formula; symmetry; functional; result
CaPdAl5; P4/mmm; r2SCAN; "unscreened plasma energy of free electrons 5.25 eV; least unscreened plasma energy over polarisations 4.08 eV; lowest plasmon 14.96 eV; plasmonic quality −ε1/ε2 at 633 nm 0.09; sunlight absorbed by an opaque piece 38 %; daylight through a 10 nm film 17 %"
Al4 Au1 Ca2 Pt1; Amm2; r2SCAN; "unscreened plasma energy of free electrons 4.70 eV; least unscreened plasma energy over polarisations 4.05 eV; lowest plasmon 13.79 eV; sunlight absorbed by an opaque piece 42 %; daylight through a 10 nm film 29 %; width of hyperbolic range 0.00 eV"
C1 Te1 Ti2; P6₃/mmc; r2SCAN; "unscreened plasma energy of free electrons 2.87 eV; lowest plasmon 19.56 eV; sunlight absorbed by an opaque piece 48 %; daylight through a 10 nm film 32 %; width of hyperbolic range 0.00 eV; mean interband ε2 from 800 to 2500 nm 36"
Pd5Zn2As; Pbam; r2SCAN; "unscreened plasma energy of free electrons 3.40 eV; least unscreened plasma energy over polarisations 2.76 eV; plasmonic quality −ε1/ε2 at 633 nm 0.28; sunlight absorbed by an opaque piece 39 %; daylight through a 10 nm film 24 %; width of hyperbolic range 0.00 eV"